Crystal	Space group	measured	Theory	Remark	Result
Ag1 Cu2 Zn1	P4/mmm	-	PET-OMat-S (machine-learned potential)	-	isotropic shear modulus μ (Hill approximation) 35.81 GPa; Hill-averaged Young's modulus 97.29 GPa; single-crystal elastic constant C11 141.7 GPa; single-crystal elastic constant C12 96.65 GPa; single-crystal elastic constant C13 105.0 GPa; single-crystal elastic constant C33 134.5 GPa
Ni1 Pt9 Ta2	P4/mmm	-	r2SCAN meta-GGA	doubtful	isotropic shear modulus μ (Hill approximation) 104.0 GPa; Hill-averaged Young's modulus 274.8 GPa; single-crystal elastic constant C11 359.8 GPa; single-crystal elastic constant C12 205.6 GPa; single-crystal elastic constant C13 206.2 GPa; single-crystal elastic constant C33 346.4 GPa
Hf1 S4 Sn3 Te4	C2	-	MACE-MPA-0 (machine-learned potential)	-	isotropic shear modulus μ (Hill approximation) 13.16 GPa; Hill-averaged Young's modulus 33.74 GPa; Poisson's ratio (Voigt–Reuss–Hill average) 0.282; aggregate compressional wave velocity V<sub>P</sub> 2.798 km s⁻¹; v<sub>t</sub> (polycrystal) 1.542 km s⁻¹; Debye temperature derived from elastic moduli 165.9 K
TaIr7	Fm-3m	-	PET-MAD-S 1.6 (machine-learned potential)	-	isotropic shear modulus μ (Hill approximation) 203.8 GPa; Hill-averaged Young's modulus 492.6 GPa; single-crystal elastic constant C11 494.5 GPa; single-crystal elastic constant C12 174.8 GPa; single-crystal elastic constant C44 239.9 GPa; Poisson's ratio (Voigt–Reuss–Hill average) 0.208
Al4 C1 N2 O1	I-42m	-	r2SCAN meta-GGA	-	isotropic shear modulus μ (Hill approximation) 111.7 GPa; Hill-averaged Young's modulus 279.9 GPa; single-crystal elastic constant C11 259.9 GPa; single-crystal elastic constant C12 157.7 GPa; single-crystal elastic constant C13 142.9 GPa
Rb	Im-3m	shear modulus 0.91 GPa (bcc), Young's modulus 2.3 GPa, C11 2.96 GPa (single crystal, 298 K), C12 2.44 GPa (single crystal, 298 K), C44 1.7 GPa (bcc, 298 K), Poisson's ratio 0.3 (bcc)	PET-OMat-S (machine-learned potential)	-	isotropic shear modulus μ (Hill approximation) 0.59 GPa; Hill-averaged Young's modulus 1.69 GPa; single-crystal elastic constant C11 4.16 GPa; single-crystal elastic constant C12 3.67 GPa; single-crystal elastic constant C44 1.06 GPa; Poisson's ratio (Voigt–Reuss–Hill average) 0.426
Pb3MgO	Pm-3m	-	HSE06 hybrid DFT	-	isotropic shear modulus μ (Hill approximation) 8.46 GPa; Hill-averaged Young's modulus 24.11 GPa; single-crystal elastic constant C11 92.34 GPa; single-crystal elastic constant C12 34.61 GPa; single-crystal elastic constant C44 2.47 GPa; Poisson's ratio (Voigt–Reuss–Hill average) 0.425
ordered Ta<sub>0.5</sub>Nb<sub>0.5</sub>As	Pc	-	PET-MAD-S 1.6 (machine-learned potential)	-	isotropic shear modulus μ (Hill approximation) 91.67 GPa; Hill-averaged Young's modulus 230.3 GPa; Poisson's ratio (Voigt–Reuss–Hill average) 0.256; aggregate compressional wave velocity V<sub>P</sub> 5.270 km s⁻¹; v<sub>t</sub> (polycrystal) 3.018 km s⁻¹; Debye temperature derived from elastic moduli 384.6 K
NaYZn2Ga2	P-3m1	-	SevenNet-l3i5 (machine-learned potential)	-	isotropic shear modulus μ (Hill approximation) 17.03 GPa; Hill-averaged Young's modulus 43.62 GPa; single-crystal elastic constant C11 97.42 GPa; single-crystal elastic constant C12 34.11 GPa; single-crystal elastic constant C13 20.40 GPa; single-crystal elastic constant C33 25.75 GPa
AgTi7	Fm-3m	-	MACE-MPA-0 (machine-learned potential)	-	isotropic shear modulus μ (Hill approximation) 23.97 GPa; Hill-averaged Young's modulus 67.27 GPa; single-crystal elastic constant C11 121.5 GPa; single-crystal elastic constant C12 113.0 GPa; single-crystal elastic constant C44 60.90 GPa; Poisson's ratio (Voigt–Reuss–Hill average) 0.403
Ni7 Sc1 Zr1	Cm	-	SevenNet-l3i5 (machine-learned potential)	-	isotropic shear modulus μ (Hill approximation) 63.17 GPa; Hill-averaged Young's modulus 169.3 GPa; Poisson's ratio (Voigt–Reuss–Hill average) 0.340; aggregate compressional wave velocity V<sub>P</sub> 5.762 km s⁻¹; v<sub>t</sub> (polycrystal) 2.834 km s⁻¹; Debye temperature derived from elastic moduli 404.7 K
Co3 Ni2	P-3m1	-	PET-OMat-S (machine-learned potential)	-	isotropic shear modulus μ (Hill approximation) 89.52 GPa; Hill-averaged Young's modulus 227.4 GPa; single-crystal elastic constant C11 300.8 GPa; single-crystal elastic constant C12 111.8 GPa; single-crystal elastic constant C13 81.28 GPa; single-crystal elastic constant C33 335.4 GPa